compound  space group  case  functional  median speed (heat carriers along the best direction) [km/s]  median lifetime (heat carriers along the best direction) [ps]
La3UO6Cl3  P63/m  at 300 K  DFT (r2SCAN)  1.8  4.8